Calculated properties

| Formula | Space group | Case | Functional | Remark | Result |
|---|---|---|---|---|---|
| rhombohedral CdMnSe2 | R-3m, No. 166 | uniaxial [0001] strain of +1.5%, laterally clamped | DFT (PBE) | - | mean distance to the nearest neighbour 2.774 Å; shortest distance from Se to its first shell of neighbours 2.737 Å; longest distance from Se to its first shell of neighbours 2.884 Å |
| trigonal hafnium dioxide | P3121, No. 152 | - | DFT (PBEsol) | doubtful | mean distance to the nearest neighbour 1.932 Å; lattice constant a 6.119 Å; lattice constant c 6.715 Å; mean distance from the Hf site to its 4 nearest neighbours 1.933 Å |
| CdAl2Se4 | Fd-3m | on the lattice of CdCr2Se4 | DFT (PBE) | - | mean distance to the nearest neighbour 2.581 Å; mean distance from the Al site to its 6 nearest neighbours 2.576 Å |
| monoclinic CdZn5O6 | Cm, No. 8 | lattice parameters set to CoZn5O6 values | DFT (PBE) | - | mean distance to the nearest neighbour 1.974 Å; mean distance from the Cd site to its 4 nearest neighbours 2.149 Å |
| rhombohedral Co3NiSi4 | R3, No. 146 | lattice parameters set to Co3PdSi4 values | DFT (PBEsol) | - | mean distance to the nearest neighbour 2.339 Å; mean distance from the Ni site to its 13 nearest neighbours 2.574 Å |
| Ti3B2Si | P63/mmc | +1.6% biaxial strain in the (0001) plane, other dimensions held | DFT (PBE) | - | mean distance to the nearest neighbour 2.319 Å; shortest distance from Si to its first shell of neighbours 2.730 Å; longest distance from Si to its first shell of neighbours 2.730 Å |
| trigonal Hg8SSe4Te3 | P3m1, No. 156 | lattice parameters set to Cd8SSe4Te3 values | DFT (PBE) | - | mean distance to the nearest neighbour 2.710 Å; mean distance from the Hg site to its 4 nearest neighbours 2.743 Å |
| gallium(III) antimonide | - | lattice parameters set to AlSb values | r2SCAN meta-GGA | - | mean distance to the nearest neighbour 2.675 Å; mean distance from the Ga site to its 4 nearest neighbours 2.675 Å |